cubic Nb6PbSn (Pm-3, cubic), neutral V_Sn, 32-atom cell
functional: PBE
remark: doubtful: the average over energy may be far from the value at the Fermi level itself, and can even change the other way
density of states within about 0.4 eV of the Fermi level: 1.203 states/eV per atom

TiSiGe (F222), Nb substituting for Ti (next to 4 Ge and 6 Si), 25% Nb
functional: PBEsol
density of states within about 0.4 eV of the Fermi level: 0.294 states/eV per atom

hexagonal Zr6CoGa2 (P-62m, hexagonal)
functional: PBE
density of states within about 0.4 eV of the Fermi level: 1.034 states/eV per atom

Zr3Ta3Mo2Si4 (Amm2), Mn substituting for Mo (next to 1 Mo, 4 Si, 6 Ta and 4 Zr), 1 in 4
functional: SCAN
density of states within about 0.4 eV of the Fermi level: 0.561 states/eV per atom
spin polarisation near the Fermi level: -4.83 %
net spin moment of the cell: 3.317 μB
largest spin moment on one atom: 3.498 μB

rhombohedral ordered RuGe0.2Si0.8 (R-3m, rhombohedral)
functional: PBE
density of states within about 0.4 eV of the Fermi level: 0.187 states/eV per atom

trigonal TaMoS2Se2 (P3m1, trigonal), under -1.5% of biaxial strain in the (0001) plane
functional: PBE
density of states within about 0.4 eV of the Fermi level: 0.360 states/eV per atom

Heusler TiAlRu2, Nb_Al, 12.5% Nb
functional: PBEsol
remark: doubtful
density of states within about 0.4 eV of the Fermi level: 0.578 states/eV per atom

Hf4NbN5 (R-3m), Ta substituting for Hf (site 1 of 2), 25% Ta
functional: AM05
density of states within about 0.4 eV of the Fermi level: 0.313 states/eV per atom